DFT results

Calculations on gaseous C6F6⁺ (doublet, cation of: hexafluorobenzene) with ωB97X-D3(BJ) yield a r_min(C–F bond) of 1.284 Å, a max. C-F bond distance of 1.302 Å, a shortest carbon–carbon bond length of 1.365 Å and a longest C–C bond distance of 1.429 Å. With ωB97X-D3(BJ), we obtain for gaseous CHF2CF2⁻ (singlet, anion of: 1,1,2,2-tetrafluoroethyl radical) a r_min(C–F bond) of 1.379 Å, a max. C-F bond distance of 1.445 Å, a distance between the C atoms of 1.522 Å and a r(C–H) of 1.102 Å. With ωB97X-D3(BJ), we obtain for gaseous CF3C≡CF⁺ (doublet, cation of: tetrafluoropropyne) a r_min(C–F bond) of 1.218 Å, a max. C-F bond distance of 1.321 Å, a shortest carbon–carbon bond length of 1.240 Å and a longest C–C bond distance of 1.534 Å.